First-principles data

At the PBEsol level, the (100) face of tantalum niobium oxide TaNbO5 (#31) (thickness t = 3.8 Å) shows an ionisation energy of 6.48 eV.